DFT results

* Au2Pd4PtIr [I4/mmm, no. 139]: PET-OMat-S (machine-learned potential) lowest optical phonon at the zone centre (negative if imaginary) 68.00 cm⁻¹
* C2H8IN [C2/m]: r²SCAN+D3(BJ) lowest optical phonon at the zone centre (negative if imaginary) 40.43 cm⁻¹
* Na2YAsO4 [P2/m]: MACE-MPA-0 (machine-learned potential) lowest optical phonon at the zone centre (negative if imaginary) -240.9 cm⁻¹
* Ni3Mg2Ba [P4/mmm, no. 123]: HSE lowest optical phonon at the zone centre (negative if imaginary) 46.37 cm⁻¹
* InAlPBi [P3m1]: PET-OMat-S (machine-learned potential) lowest optical phonon at the zone centre (negative if imaginary) 44.56 cm⁻¹
* PbFCl-type LaSF, +1% biaxial strain in the (001) plane: GGA-PBEsol lowest optical phonon at the zone centre (negative if imaginary) 89.33 cm⁻¹, mean electronic relative permittivity 5.778, long-wavelength refractive index (mean over directions) 2.404 [experiment: unstrained LaSF (tetragonal, PbFCl type, P4/nmm): refractive index 2.06 (least principal value, immersion)]
* ZnHgCdSe3 [P3m1, no. 156]: DFT-LDA lowest optical phonon at the zone centre (negative if imaginary) 12.98 cm⁻¹
* Mg4CdS2Se3 [I-4m2, no. 119]: r²SCAN lowest optical phonon at the zone centre (negative if imaginary) 43.31 cm⁻¹